Simulation summary

α-cristobalite SiO2(101) with 4.9 single silanols per nm², band of the O-H stretch of hydrogen-bonded OH bonded to Si (the highest in wavenumber of 3 such; one mode per cell) at the reacting site after the step O-SiMe3* + Sn(NMe2)4 → O-Sn(NMe2)3* + SiMe3(NMe2) (earlier: SiMe3(NMe2) binds at O-H and loses NMe2 as HNMe2), 1.6 nm² cell by PBEsol (remark: not checked against measurements; the product may have lower forms) => infrared intensity (per cell, field normal to the surface) 17 km/mol
bare Ru(0001), band of the Si-C stretch of CH3 bonded to Si (mixed with the rock of CH3 bonded to Si; the higher in wavenumber of 2 such; one mode per cell) at the reacting site after the step SiMe3* → SiMe2* + Me* (earlier: SiMe3(NMe2) dissociates at its bond to NMe2), 1.0 nm² cell by rev-vdW-DF2 (remark: not checked against measurements; the product may have lower forms) => infrared intensity (per cell, field normal to the surface) 2.4 km/mol
Si(110) covered with hydrogen except at the reacting site, band of the antisymmetric Ge-Cl stretch of Cl bonded to Ge (2 modes per cell) at the reacting site after the step GeCl4(g) → GeCl3* + Cl* (at two bonded surface atoms (bare Si and bare Si)), A_cell = 1.3 nm² by PBEsol (remark: not checked against measurements; the product may have lower forms) => infrared intensity (per cell, field normal to the surface) 3.4 km/mol
amorphous InGaZnO4 with 6.9 OH per nm², band of the O-H stretch of OH bonded to Ga and In (one mode per cell) at the reacting site before the step O-H* + Si(OEt)4 → O-Si(OEt)3* + EtOH, 1.2 nm² cell by rev-vdW-DF2 (remark: not checked against measurements; one small patch, and a learned potential made the glass) => infrared intensity (per cell, field normal to the surface) 11 km/mol
NH2/NH-terminated β-Si3N4(0001) (6.0 NH2 nm⁻², 6.0 NH nm⁻²), band of the less bonded N-H stretch of hydrogen-bonded NH2 bonded to Hf and Si (one mode per cell) at the reacting site before the step N-HfCl3* + NH3 → N-HfCl2(NH2)* + HCl (earlier: HfCl4 binds at N-H and loses Cl as HCl), A_cell = 1.5 nm² by PBEsol (remark: not checked against measurements) => infrared intensity (per cell, field normal to the surface) 0.0 km/mol